Computed values

With r²SCAN, we obtain for the H-vacancy pair (H_i–V_N) in wurtzite aluminium nitride in P63mc, hexagonal (minimum-energy configuration at every charge state) (remark: not checked against measurements) a lowest eigenvalue of the elastic dipole tensor in charge state -1, with the Fermi level at the VBM (positive for lattice expansion) of -0.9 eV, a middle of the three eigenvalues of the elastic dipole P, charge state q = -1, Fermi level pinned at the VBM, P > 0 for expansion of 3.8 eV and an elastic dipole tensor, max. principal value (q = -1, EF at VBM, > 0 for expansion) of 8.0 eV.